Computed values

Crystal & Space group & Case & Method & Remark & Result \\
\hline
adsorbate-free Sb-terminated Si(001) surface with 2×1 periodicity & - & reaction 2 Sb (top layer) → Sb2(g) + a dimer vacancy (desorption of a group V dimer) at the two atoms of one dimer (bare Sb and bare Sb), A = 2.36 nm² per surface cell & ωB97M-V//r²SCAN+rVV10 & not checked against measurements; for the first to leave a perfect terrace; its electronic state is in doubt & ΔE to the non-interacting products (reaction energy) 5.62 eV \\
one Sb adatom on unpassivated Si(100) with buckled Si–Si dimers in a p(2×2) arrangement & - & - & HSE06//r²SCAN+rVV10 & the same calculation in r2SCAN+rVV10 missed its lab check on barriers; the adatom is metastable, as it's lower once it enters or rearranges the surface & lowest-barrier direction's hop activation energy 0.600 eV \\
Ga_Si near the Si₃N₄/GaN heterointerface on the polar faces & - & Ga-face (0001) GaN/a-Si₃N₄ interface 1, site 4.0 Å into the Si₃N₄, bonded to 4 N & TASK & one site in one model; its rebonding leaves an atom further out short of a bond; involves a charge at which the stack's own anions bond to each other; the same calculation in HSE06 missed its lab check & U_eff = E(q+1) + E(q−1) − 2E(q) at q = 0 0.21 eV \\
decomposition of surface-bound N2H4 to surface-bound NH2NH and hydrogen adatom on Pt(111) & - & - & r²SCAN+rVV10//rev-vdW-DF2 & the same calculation in rev-vdW-DF2 missed its lab check & Ea from the adsorbed reactant 0.74 eV; apparent activation energy relative to the gas-phase reactant -1.00 eV \\
ferroelectric LiNbO3 & R3c & Sr on Nb's site & r²SCAN & - & closest strontium–oxygen distance, charge state -3 2.28 Å; displacement of Sr from the lattice site in charge state -3 0.13 Å \\
titanium-doped, cation-deficient ZnO, hexagonal BN-like polymorph with planarity enforced, 4.17% dopant and 4.17% compensating vacancies on cation sites & - & 0 GPa, Zn₄₄Ti₂O₄₈ quasirandom supercell, single configuration & GGA-PBEsol & not checked against measurements & total energy difference with respect to the wurtzite phase 83.4 meV per formula unit \\
clean Cu(111) & - & band of the Ru-O stretch of O bonded to Ru (one mode per cell) at the reacting site after the step RuO4 → RuO3* + O*, in-plane cell area of 0.9 nm² & rev-vdW-DF2 & such values missed their lab check in r2SCAN+rVV10; the product may have lower forms & harmonic vibrational frequency 921 cm-1 \\
shorted Hf₀.₅Zr₀.₅O₂-based FeCAP (Pca21 phase, (111) orientation) with Rh(111) electrodes & - & 6 cation planes thick, ordered alloy, fcc Rh strained to fit the film, abrupt single-domain model, polarization counted from cubic fluorite, with 1/2 O added and 1/2 H added for each outermost cation at its top interface & RPBE on r²SCAN+rVV10 geometries & not checked against measurements; such voltages were far off in lab checks, mostly with the wrong sign & built-in potential difference at zero D field (electron SBH, top minus bottom) 0.20 V \\
β-Si₃N₄(0001) with mixed NH₂ (6.0 per nm²) and NH (6.0 per nm²) termination & - & reaction N-Si(SiCl3)Cl2* + N2H4 → N-Si(SiCl3)Cl(NHNH2)* + HCl (co-reactant's ligand exchange; following N-H* + Si2Cl6 → N-Si(SiCl3)Cl2* + HCl; the grafted Si is bonded to one NH of the surface; SiCl3 = trichlorosilyl), A = 1.50 nm² per surface cell & transition-state theory on r²SCAN+rVV10 & this method missed its lab check on barriers; a higher saddle may lie on the way; the products lie above the transition state & log10 of the gas-surface reaction rate in s⁻¹ per free site at a reactant gas pressure of 1 Torr and 100 °C -0.7; log10 of the gas-surface reaction rate in s⁻¹ per free site at a reactant gas pressure of 1 Torr and 200 °C -0.2; log10 of the gas-surface reaction rate in s⁻¹ per free site at a reactant gas pressure of 1 Torr and 300 °C 0.2; log10 of the gas-surface reaction rate in s⁻¹ per free site at a reactant gas pressure of 1 Torr and 400 °C 0.5; log10[k(100 °C)/s⁻¹], starting from the adsorbed state 2.0; log10[k(200 °C)/s⁻¹], starting from the adsorbed state 4.6 \\
tetragonal (P42/nmc) HfO₂ co-doped with 6.25 at.% Sr and 12.5 at.% Ta (cation basis) & - & 0 GPa, Hf₂₆Ta₄Sr₂O₆₄ quasirandom supercell, single configuration & HSE06 on r²SCAN+rVV10 geometries & not checked against measurements; the tetragonal cell is distorted, and is tetragonal only on average & offset of the highest occupied level from that of the polar Pca2_1 phase, aligned at the anions 0.18 eV; ΔEC relative to the polar Pca21 phase (aligned at the anions) 0.04 eV \\
amorphous Ga-Zn oxide (Ga:Zn = 1:5) & - & Zn atom (bonded to 3 O; to 4 O without the defect; 2.43 Å from the defect) at an O vacancy holding one H (charge +1; as H on metal; the missing O was bonded to 5 Zn; nearest metals Zn at 2.1 Å, Zn at 2.1 Å, Zn at 2.4 Å, Zn at 2.4 Å and Zn at 2.8 Å) & HSE06 on r²SCAN geometries & such values missed their lab check; a learned potential made the glass & ⁶⁷Zn NMR quadrupolar coupling parameter C_Q 54.0 MHz \\
cubic scandium(III) oxide & - & oxygen vacancy next to a scandium vacancy, charge -3, on the Sc site with 6 O at 2.12 Å, atom: O with 3 Sc at 1.97 to 2.08 Å, 2.4 Å from the defect & r²SCAN & the vacancy's electrons may be shared out unevenly & ground-state Bader charge of O -1.32 e; Δq_Bader(O) relative to the pristine bulk 0.06 e \\